Calculated properties

[DFT (r2SCAN)] AuAg₄Ga (Amm2): density of states within about 0.4 eV of the Fermi level = 0.253 states/eV per atom